Compound  System  Theory  Remark  Result
dissociation of adsorbed Ru(cyclo[CH2CHCHCHCHCH])(CO)3 into Ru(CO)3* and cyclo[CH2CHCHCHCHCH]* on Ru(10-15)  -  optB88-vdW//rev-vdW-DF2  this method puts whole depositions too far uphill  energy of reaction with all species adsorbed separately -0.97 eV
hydrogenated amorphous silicon nitride (SiN:H) with 20% H (modelled as Si44N62H26)  reaction Si-H + NH3 → Si-NH2 + H2 of one molecule with one Si-H bond, lowest found in a search over such bonds  PBE0-D3(BJ) on r2SCAN+rVV10 geometries  the same calculation in r2SCAN+rVV10 missed its lab check on reaction energies; the glass is a bond-switching model  final-state energy relative to the free reactant molecule and pristine glass (by-product in the gas phase, negative if exoergic) -0.87 eV